Calculations on a surface Ga atom (bonded to 3 N, and to O of the adsorbate; 0.1 Å above the adsorbate-free surface's top heavy atom) beside reacted iPrOH (split into C3H7O (on Ga) and H (on N)) on bare GaN(10-10) (coverage 1.01 per nm²) with r2SCAN ΔSCF on r2SCAN+rVV10 geometries (remark: its lab check passed, but had no case like this; other products may be lower) yield a Ga 2p3/2 binding energy shift relative to the substrate peak of 0.15 eV, a Ga 2p3/2 initial-state shift vs. the substrate line of -0.20 eV and a final-state contribution to the Ga 2p3/2 core-level shift relative to the substrate peak of 0.35 eV.